Calculated properties

[rMS-RPBEl] K4SiCN4 (No. 12) (remark: doubtful: the cell and its end members may not have kept one structure): K2CN2–K2SiN2 mixing energy (C2/m endmembers as reference) = 20.49 meV/atom